Computed values

HSE06 on r2SCAN geometries run on InGaZnO4 (amorphous, low density, 5.24 g/cm³), Ga atom (bonded to 4 O; 3.47 Å from the defect) at an O vacancy (charge 0; the missing O was bonded to 1 In, 1 Ga and 1 Zn; nearest metals Ga at 1.5 Å, Zn at 1.7 Å, In at 2.3 Å, Zn at 3.0 Å and Zn at 3.2 Å) (remark: such values missed their lab check; a learned potential made the glass; the structure isn't a minimum in HSE06) finished: quadrupole coupling C_Q of ⁷¹Ga = 11.8 MHz